DFT results

C5 N1 Nb6 (space group P-31m, #162) / r2SCAN meta-GGA / volume: 11.1 Å³/atom